Computed values

At the r2SCAN+rVV10 level, Ag at the In position (AgIn) (8-fold site) in In₉Mg₂Sr₃ (space group C2/m) (1 in 18) shows a substitutional energy of 0.01 eV.
At the OFR2 level, La substituting for Ba in BaYB12 (space group Fm-3m) (1 in 4) shows a substitutional energy of -0.67 eV.
At the AM05 level, Sb at the Sn position (SbSn) (12-fold site) in Sn₄Ti₆Zr (space group C2/m) (1 in 12) (remark: doubtful: it includes the strain energy of another functional's geometry) shows a substitutional energy of -0.40 eV.
According to HSE06+D3(BJ), Rh substituting for Pt in TiPtS4 (space group P-3m1) (1 in 6) (remark: doubtful: it includes the strain energy of another functional's geometry) has a substitutional energy of -0.17 eV.